[BEEF-vdW] ScAuO2 [R-3m]: elastic tensor component C13 = 93.13 GPa, elastic tensor component C33 = 321.9 GPa, elastic tensor component C44 = 19.70 GPa, Poisson's ratio (Voigt–Reuss–Hill average) = 0.350, longitudinal acoustic velocity (polycrystalline average) = 4.846 km s⁻¹, polycrystalline transverse sound velocity = 2.325 km s⁻¹
[DFT-PBEsol] Au2AgAl [R-3m]: elastic tensor component C13 = 119.1 GPa, elastic tensor component C33 = 225.5 GPa, elastic tensor component C44 = 41.30 GPa, direction-averaged ωp = 6.220 eV, basal-plane Drude plasma energy ħω_p = 6.128 eV, free-carrier plasma energy in the c direction = 6.399 eV
[DFT (LDA)] HgPbSe2 [R3m]: elastic tensor component C13 = 16.43 GPa, elastic tensor component C33 = 38.42 GPa, elastic tensor component C44 = 5.11 GPa, Poisson's ratio (Voigt–Reuss–Hill average) = 0.356
[DFT-PBEsol] Mg2SnSiP4 [I-4]: elastic tensor component C13 = 56.90 GPa, elastic tensor component C33 = 80.27 GPa, elastic tensor component C44 = 41.89 GPa, Poisson's ratio (Voigt–Reuss–Hill average) = 0.313, longitudinal acoustic velocity (polycrystalline average) = 6.028 km s⁻¹, polycrystalline transverse sound velocity = 3.146 km s⁻¹
[HSE06+D3(BJ)] ZnYPS [R-3m]: elastic tensor component C13 = 31.89 GPa, elastic tensor component C33 = 51.73 GPa, elastic tensor component C44 = 22.29 GPa, Poisson's ratio (Voigt–Reuss–Hill average) = 0.267
[hybrid DFT (HSE06)] ZnAuTa2 [P4/mmm]: elastic tensor component C13 = 144.7 GPa, elastic tensor component C33 = 254.8 GPa, elastic tensor component C44 = 126.6 GPa, Poisson's ratio (Voigt–Reuss–Hill average) = 0.310, longitudinal acoustic velocity (polycrystalline average) = 4.287 km s⁻¹, polycrystalline transverse sound velocity = 2.248 km s⁻¹
[DFT-PBEsol] BaPdAgZn [R3m]: elastic tensor component C13 = 28.05 GPa, elastic tensor component C33 = 72.44 GPa, elastic tensor component C44 = 14.98 GPa, direction-averaged ωp = 4.496 eV, basal-plane Drude plasma energy ħω_p = 5.117 eV, free-carrier plasma energy in the c direction = 2.874 eV
[optB88-vdW] SrLiAs [P63/mmc]: elastic tensor component C13 = 20.80 GPa, elastic tensor component C33 = 66.04 GPa, elastic tensor component C44 = 35.65 GPa, Poisson's ratio (Voigt–Reuss–Hill average) = 0.169, longitudinal acoustic velocity (polycrystalline average) = 4.750 km s⁻¹, polycrystalline transverse sound velocity = 2.998 km s⁻¹
[DFT-PBEsol] CoLuH6 [R-3m]: elastic tensor component C13 = 48.47 GPa, elastic tensor component C33 = 155.3 GPa, elastic tensor component C44 = 47.73 GPa, Poisson's ratio (Voigt–Reuss–Hill average) = 0.238, longitudinal acoustic velocity (polycrystalline average) = 4.851 km s⁻¹, polycrystalline transverse sound velocity = 2.843 km s⁻¹
[DFT-PBEsol] ordered GaP0.2As0.8 [R3m]: elastic tensor component C13 = 33.96 GPa, elastic tensor component C33 = 149.1 GPa, elastic tensor component C44 = 39.93 GPa, Poisson's ratio (Voigt–Reuss–Hill average) = 0.242, Vickers hardness HV from an empirical formula = 6.801 GPa, longitudinal acoustic velocity (polycrystalline average) = 5.092 km s⁻¹
[WC] GaLuSe2 [R-3m]: elastic tensor component C13 = 27.81 GPa, elastic tensor component C33 = 77.94 GPa, elastic tensor component C44 = 35.20 GPa, Poisson's ratio (Voigt–Reuss–Hill average) = 0.225, longitudinal acoustic velocity (polycrystalline average) = 3.542 km s⁻¹, polycrystalline transverse sound velocity = 2.110 km s⁻¹
[optB88-vdW] ScSrBa2 [P4mm]: elastic tensor component C13 = 10.18 GPa, elastic tensor component C33 = 17.82 GPa, elastic tensor component C44 = 12.55 GPa, Poisson's ratio (Voigt–Reuss–Hill average) = 0.230, longitudinal acoustic velocity (polycrystalline average) = 2.654 km s⁻¹, polycrystalline transverse sound velocity = 1.572 km s⁻¹
[DFT (r2SCAN)] AlMo [P4/nmm]: elastic tensor component C13 = 130.2 GPa, elastic tensor component C33 = 274.0 GPa, elastic tensor component C44 = 133.7 GPa, Poisson's ratio (Voigt–Reuss–Hill average) = 0.247, longitudinal acoustic velocity (polycrystalline average) = 6.956 km s⁻¹, polycrystalline transverse sound velocity = 4.034 km s⁻¹
[DFT-PBEsol] ZnIrCu2 [P4/mmm]: elastic tensor component C13 = 171.0 GPa, elastic tensor component C33 = 261.2 GPa, elastic tensor component C44 = 116.7 GPa, Poisson's ratio (Voigt–Reuss–Hill average) = 0.336, longitudinal acoustic velocity (polycrystalline average) = 4.870 km s⁻¹, polycrystalline transverse sound velocity = 2.421 km s⁻¹
[hybrid DFT (HSE06)] ordered Sr0.5Ca0.5Br [R-3m]: elastic tensor component C13 = 4.04 GPa, elastic tensor component C33 = 6.32 GPa, elastic tensor component C44 = 2.55 GPa, Poisson's ratio (Voigt–Reuss–Hill average) = 0.268, longitudinal acoustic velocity (polycrystalline average) = 2.118 km s⁻¹, polycrystalline transverse sound velocity = 1.193 km s⁻¹
[DFT-PBEsol] Cu2IrMg [P4/mmm]: elastic tensor component C13 = 149.4 GPa, elastic tensor component C33 = 201.9 GPa, elastic tensor component C44 = 116.8 GPa, direction-averaged ωp = 6.038 eV, basal-plane Drude plasma energy ħω_p = 6.143 eV, free-carrier plasma energy in the c direction = 5.824 eV
[DFT-PBEsol] ZnPt2Sc [P4/mmm]: elastic tensor component C13 = 115.1 GPa, elastic tensor component C33 = 336.7 GPa, elastic tensor component C44 = 64.08 GPa, direction-averaged ωp = 5.433 eV, basal-plane Drude plasma energy ħω_p = 6.439 eV, free-carrier plasma energy in the c direction = 2.373 eV
[r2SCAN+D3(BJ)] Sn3Zr2S7Se3 [P3m1]: elastic tensor component C13 = 10.51 GPa, elastic tensor component C33 = 31.33 GPa, elastic tensor component C44 = 9.73 GPa, Poisson's ratio (Voigt–Reuss–Hill average) = 0.232
[DFT-PBEsol] Zn2SrMgO4 [I-42m]: elastic tensor component C13 = 89.18 GPa, elastic tensor component C33 = 76.42 GPa, elastic tensor component C44 = 42.06 GPa, Poisson's ratio (Voigt–Reuss–Hill average) = 0.339, longitudinal acoustic velocity (polycrystalline average) = 5.397 km s⁻¹, polycrystalline transverse sound velocity = 2.665 km s⁻¹
[DFT-PBEsol] MgSrTe2 [R-3m]: elastic tensor component C13 = 28.70 GPa, elastic tensor component C33 = 71.84 GPa, elastic tensor component C44 = 27.21 GPa, Poisson's ratio (Voigt–Reuss–Hill average) = 0.267, longitudinal acoustic velocity (polycrystalline average) = 3.834 km s⁻¹, polycrystalline transverse sound velocity = 2.161 km s⁻¹
[DFT-PBEsol] TlScSe2 [P63/mmc]: elastic tensor component C13 = 32.55 GPa, elastic tensor component C33 = 96.26 GPa, elastic tensor component C44 = 29.23 GPa, Poisson's ratio (Voigt–Reuss–Hill average) = 0.263, longitudinal acoustic velocity (polycrystalline average) = 3.569 km s⁻¹, polycrystalline transverse sound velocity = 2.023 km s⁻¹
[DFT (r2SCAN)] SrAgO2 [P4/mmm]: elastic tensor component C13 = 28.85 GPa, elastic tensor component C33 = 141.2 GPa, elastic tensor component C44 = 27.20 GPa, Poisson's ratio (Voigt–Reuss–Hill average) = 0.287, longitudinal acoustic velocity (polycrystalline average) = 5.247 km s⁻¹, polycrystalline transverse sound velocity = 2.866 km s⁻¹
[SCAN] ordered AlAs0.5Sb0.5 [P-4m2]: elastic tensor component C13 = 47.42 GPa, elastic tensor component C33 = 100.0 GPa, elastic tensor component C44 = 47.86 GPa, Poisson's ratio (Voigt–Reuss–Hill average) = 0.256, Vickers hardness HV from an empirical formula = 5.683 GPa, longitudinal acoustic velocity (polycrystalline average) = 5.353 km s⁻¹
[DFT-PBEsol] CuNiP2 [P-3m1]: elastic tensor component C13 = 82.05 GPa, elastic tensor component C33 = 274.1 GPa, elastic tensor component C44 = 37.69 GPa, Poisson's ratio (Voigt–Reuss–Hill average) = 0.367, longitudinal acoustic velocity (polycrystalline average) = 5.960 km s⁻¹, polycrystalline transverse sound velocity = 2.728 km s⁻¹